{"compound": "AgCs₂F₄", "space_group": "Cmce, no. 64", "method": "r2SCAN and HSE06", "static dielectric constant": 7.0}
{"compound": "Cd₄KP₃", "space_group": "R3̄m, no. 166", "method": "r2SCAN meta-GGA", "static dielectric constant": 26.8}
{"compound": "Ag₃SeO₄F", "space_group": "P4̄3m, no. 215", "method": "r2SCAN meta-GGA", "static dielectric constant": 9.2}
{"compound": "weberite-type TaLa₃O₇", "method": "r2SCAN meta-GGA", "remark": "has imaginary modes", "static dielectric constant": 63.7}